monoclinic CuGaTeS in Cc | r2SCAN+rVV10 | E_f: -0.48 eV per atom
ZrAl2Ge in I4/mmm | OFR2 | E_f: -0.47 eV per atom